Simulation summary

AgCd2InS4 in Cm | the study of doping limits (r²SCAN+rVV10, against HSE06's band edges) | n-type doping limit below the conduction-band bottom: 0.28 eV | p-type doping limit above the valence-band top: 0.44 eV
LuAg4Sc3S8 in Pm | the study of doping limits (r²SCAN, against HSE06's band edges) | n-type doping limit below the conduction-band bottom: 1.39 eV
Na3ScGe2Se6 in P-31c | the study of doping limits (r²SCAN+rVV10, against HSE06's band edges) | n-type doping limit below the conduction-band bottom: 1.03 eV | p-type doping limit above the valence-band top: 0.39 eV | lower doping limit: 0.39 eV
Ag2GeSe2S in Cmc2_1 | the study of doping limits (r²SCAN+rVV10, against HSE06's band edges) | n-type doping limit below the conduction-band bottom: 0.18 eV | p-type doping limit above the valence-band top: -0.22 eV | lower doping limit: -0.22 eV
AgMg2GaS4 in I-42m | the study of doping limits (r²SCAN, against HSE06's band edges) | n-type doping limit below the conduction-band bottom: 0.85 eV | p-type doping limit above the valence-band top: 0.83 eV | higher doping limit: 0.85 eV
NdZnPO in R-3m | the study of doping limits (r²SCAN, against HSE06's band edges) | n-type doping limit below the conduction-band bottom: 0.41 eV | p-type doping limit above the valence-band top: -0.58 eV
In5Ga3O12 in P6_3/mmc | the study of doping limits (r²SCAN, against HSE06's band edges) | n-type doping limit below the conduction-band bottom: -1.82 eV
GaAl2Sb3 in Cc | the study of doping limits (r²SCAN+rVV10, against HSE06's band edges) | n-type doping limit below the conduction-band bottom: 0.16 eV | p-type doping limit above the valence-band top: -0.64 eV | lower doping limit: -0.64 eV
K2Li13CuSi4O16 in C2/m | the study of doping limits (r²SCAN, against HSE06's band edges) | n-type doping limit below the conduction-band bottom: 3.89 eV
KGaTe2 in I4/mcm | the study of doping limits (r²SCAN, against HSE06's band edges) | n-type doping limit below the conduction-band bottom: 0.00 eV
CuPS in Pbcn | the study of doping limits (r²SCAN, against HSE06's band edges) | n-type doping limit below the conduction-band bottom: 0.47 eV
CuAu-ordered GaAlAs2 | the study of doping limits (r²SCAN, against HSE06's band edges) | n-type doping limit below the conduction-band bottom: -0.28 eV | p-type doping limit above the valence-band top: -0.49 eV